First-principles data

crystal  symmetry  system  method  result
Ga<sub>3</sub>AlAs<sub>4</sub>  Amm2, #38  -3% uniaxial deformation along [001]  DFT (PBE)  electron band mass 0.03 m0
Ge<sub>2</sub>Si<sub>3</sub>C<sub>5</sub>  P3m1, #156  -3% biaxial strain parallel to (0001)  DFT (PBEsol)  volume 10.5 Å^3/atom